At the vdW-DF2 level, Ti substituting for Y (15-fold site) in Y5Si3 (P63/mcm) (1 in 20) shows an average DOS within approximately ±0.4 eV of the Fermi level of 0.682 states/eV per atom.
According to GGA-PBEsol, orthorhombic MnCo2Ni5 (Fmm2, No. 42) has an average DOS within approximately ±0.4 eV of the Fermi level of 1.157 states/eV per atom, a spin polarization near the Fermi level of -46.22 % and a maximum site-projected spin moment of 3.110 μB.
At the rMS-RPBEl level, a neutral missing Sb atom (5-fold site) in monoclinic CaSb3 (C2/m, No. 12) (supercell of 32 atoms) shows an average DOS within approximately ±0.4 eV of the Fermi level of 0.247 states/eV per atom.
According to HSE, a Zr substitutional on Ta (site 2 of 2) in triclinic Ta4VMoC4 (P-1, No. 2) (1-in-12 replacement) (remark: doubtful: the cell isn't fully relaxed) has an average DOS within approximately ±0.4 eV of the Fermi level of 0.404 states/eV per atom.